Within r2SCAN+rVV10, a Pca2_1 ZrO2 (111) slab in vacuum (5 cation layers) (polar c axis, 1 O replaced by N on the positive surface and 1 by F on the negative surface per 46 Å² cell) (remark: not checked against measurements) is found to have a mean QTAIM charge of the cations in cation plane 1 from the surface at the positive end of the polarization of 2.63 e, a mean QTAIM charge of the cations in cation plane 2 from the surface at the positive end of the polarization of 2.65 e, a mean QTAIM charge of the cations in cation plane 3 from the surface at the positive end of the polarization of 2.68 e, a mean QTAIM charge of the cations in cation plane 4 from the surface at the positive end of the polarization of 2.69 e and a mean QTAIM charge of the cations in cation plane 5 from the surface at the positive end of the polarization of 2.67 e. gaseous Sn(O)Me2 (name: dimethyloxotin) was studied in PBE0-D3(BJ)//ωB97X-D3(BJ) (remark: not checked against measurements), where its vertical ionisation energy (VIE) equals 8.39 eV, its AEA equals 1.25 eV and its vertical detachment energy of the anion equals 2.01 eV. Within ωB97M-V/SMD//B3LYP-D4, TS1 (Ge(OH)3-OGeH3 + HCl, Ge–O cleavage, GeO2 cluster model, aq.) (3 further explicit waters, etchant at 1 mol/L, its parts already together, associative path; at this point: Ge-Cl forms and H transfer) is found to have a Ge-O WBO (bond to leaving group) of 0.56, a partial charge on the central Ge from IAO population analysis of 1.63 e, an intrinsic atomic orbital (IAO) charge of the departing oxygen of -0.84 e and a WBI of the forming Ge–Cl bond of 0.50. a near-interface Si dangling bond with one O and two Si back-bonds at SiO2-covered Si0.75Ge0.25(001) strained to Si (0.7 Å into the Si0.75Ge0.25 from interface 2, total charge +1, reaction: Si-H + H in a bond of the channel → bare Si + H2) was studied in HSE06 hybrid DFT (remark: one path at one site in one model; the H2 is bound to the site; this method missed its lab check), where its energy of the initial structure minus the summed energies of a lone neutral dangling bond, a gas-phase H2 molecule and a hole at the Si0.75Ge0.25 VB maximum equals -0.23 eV, its E(TS) − E(neutral DB) − E(H2, gas) − E(hole at Si0.75Ge0.25 VBM) equals 0.88 eV and its final-state energy minus the summed energies of the lone neutral dangling bond, gas-phase H2 and a hole at the Si0.75Ge0.25 valence band edge equals 0.14 eV. Within HSE06 ΔSCF on r2SCAN geometries, a Zn atom (neighbours O at 1.94, 2.04, 2.07, 2.11 and 2.24 Å; nearest metal Zn at 2.78 Å) in a-In–Ga–Zn–O with cation ratio In:Ga:Zn = 2:1:2 (no defects, quench #3) (remark: not checked against measurements; a learned potential made the glass) is found to have a Zn 2p core-level binding energy shift relative to the Zn average in the defect-free film of -0.10 eV. pseudomorphic Zn on Cu(110) was studied in rev-vdW-DF2 (remark: the same calculation in r2SCAN+rVV10 missed its lab check on wetting), where its ΔE per atom for adding monolayer 1 from unstrained bulk metal (< 0 for wetting) equals -0.49 eV, its energy per atom to add ML 2, referenced to strain-free bulk metal equals -0.02 eV, its energy per atom to add ML 3, referenced to strain-free bulk metal equals -0.04 eV, its first-monolayer wetting energy per unit area relative to the bulk metal (negative = wetting) equals -0.85 J/m^2, its first-layer binding energy per atom with respect to isolated gas-phase atoms (positive if bound) equals 1.59 eV and its burial energy per atom of the first monolayer, below the substrate's top layer equals 0.24 eV. interstitial N2 in a-InGaZnO with In:Ga:Zn = 4:2:3 (relative to N2 gas with EF at the conduction band minimum, for a void-adjacent site whose q = 0 configuration is molecular N2 with neither N metal-bound) was studied in HSE06 hybrid DFT (remark: a learned potential made the glass; not checked against measurements; without dispersion; one site in one model), where its E^f (q = 0) equals 1.83 eV. wurtzite GaN with Zn on 8.33% of the cation sites and Zr on 8.33% of the cation sites (stress-free, one quasi-random Ga40Zn4Zr4N48 cell, single domain) was studied in GGA-PBEsol (remark: not checked against measurements), where its C11 equals 309 GPa, its C12 equals 131 GPa, its C13 equals 103 GPa, its C33 equals 316 GPa and its C44 equals 79 GPa. Within RPBE//rev-vdW-DF2, the reaction AlH(CH3)Cl* → AlH(CH3)* + Cl* on Al/Sc-terminated Al3Sc(111) is found to have an ETS − EIS, with the adsorbed reactant as initial state of 0.07 eV and an ETS relative to the gas-phase reactant of -0.95 eV. Within HISS, O-vacancy defect near the interface between Al2O3 and Si(001) (in a-Al2O3 at a distance of 6.7 Å from interface 1, where the upper Si(001) surface meets Al2O3, at a position bonded to 3 Al) (remark: one site in one model; shallow levels aren't counted; includes a wider rearrangement of the stack; a lower structure may be missing) is found to have an equilibrium charge state at EF = E_VBM of Si of 2 e and a q(EF = EC), Si of 0.00 e. the aqueous cleavage of the Si-Si bond of Si(SiH3)2(OH)-SiH3 (a cluster model of silicon) by H2F3⁻ (3 further explicit waters, etchant at 1 mol/L, an alternative to the lowest path found, associative path) was studied in r2SCAN-D4/SMD//B3LYP-D4 (remark: this method missed its lab check), where its Gibbs free energy barrier at 25 °C (largest rise from the reactants or any preceding minimum) equals 84.4 kJ mol⁻¹. Within DLPNO-CCSD(T)/CBS//B3LYP-D4 plus ωB97M-V/SMD solvation, the aqueous cleavage of the Si-C bond of Si(OH)3-CH2Cl (a cluster model of a low-k film, as made or after a plasma) by HF (associative pathway, 3 additional explicit waters, etchant concentration 1 mol/L) (remark: this method missed its lab check; the change with temperature is unreliable) is found to have a base-10 logarithm of the per-bond Eyring rate in s⁻¹ at 80 °C and an etchant concentration of 1 mol L⁻¹ of -11.2. Within r2SCAN with semicore states, the 96 O atoms in amorphous InGaZnO4 with a low mass density of 5.24 g cm⁻³ (no defects, quench #5) (remark: such values missed their lab check; a learned potential made the glass) is found to have an average absolute nuclear quadrupole coupling constant C_Q of ¹⁷O across all sites of 4.03 MHz, a site-averaged magnitude of the ¹⁷O NMR quadrupolar coupling C_Q (62 sites with 3 metal atoms in the first coordination shell) of 4.80 MHz and a site-averaged magnitude of the ¹⁷O NMR quadrupolar coupling C_Q (33 sites with 4 metal atoms in the first coordination shell) of 2.57 MHz. Within RPBE//r2SCAN+rVV10, an inhibitor layer of methanethiol (bound by MeSH → CH3S* + ½ H2) on pristine Mo(110) (1.54 nm² supercell) (remark: r2SCAN+rVV10 missed its lab check on layers' densities and losses; its electronic state is in doubt) is found to have a maximum coverage before sites run out or added molecules gain over 2.0 eV less than the first of 6.5 molecules per nm². Within PBEsol ΔSCF on r2SCAN+rVV10 geometries, an N atom (bonded to H, N and C) of gaseous tert-butylhydrazine (tBuNHNH2) (isolated gas-phase molecule) is found to have an EB(N 1s) (E_vac = 0, calibrated to one experimental line) of 405.23 eV and a N 1s core-level shift with respect to N bound to 3 H atoms in gaseous NH3 of -0.29 eV. CO2 on the γ-TiAl(110) surface terminated by Al was studied in detailed balance with unit sticking on rev-vdW-DF2 (remark: this method missed its lab check on binding energies), where its log10 of the desorption rate constant in s⁻¹ at 200 °C equals 3.9, its log10 of the desorption rate constant in s⁻¹ at 300 °C equals 6.1 and its log10 of the desorption rate constant in s⁻¹ at 400 °C equals 7.6.